Simulation summary

zinc-blende gallium monoarsenide (space group F-43m, No. 216), Ta interstitial, charge +1, spin 1, about C3v symmetry, nucleus: As with 4 Ga at 2.38 to 2.46 Å, 5.08 Å from the atom with the most spin, mean of 3 alike by HSE (remark: the isotropic part lacks core polarization; in a test radical the isotropic part was over 25% off the all-electron value) → Fermi contact hyperfine constant of ⁷⁵As 22.8 MHz, axial component T of the As-75 hyperfine tensor (A∥ = a_iso + 2T) 1.17 MHz
rutile germanium oxide, substitutional F on the O site adjacent to substitutional As on the Ge site, charge +1, spin 1/2, about Cs symmetry, nucleus: As with 5 O at 1.78 to 1.94 Å, part of the defect and with the most spin by PBEsol on HSE06 geometries (remark: this charge is never the stable one; the isotropic part lacks core polarization; in a test radical the isotropic part was over 25% off the all-electron value) → Fermi contact hyperfine constant of ⁷⁵As 5939 MHz, axial component T of the As-75 hyperfine tensor (A∥ = a_iso + 2T) 41.1 MHz